First-principles data

Task: estimate the DFT-PBEsol result for a gold-for-silver substitution in LaRhAgGa₂ [Cmme, no. 67] (sublattice concentration 1/6).
Answer: substitution energy -0.86 eV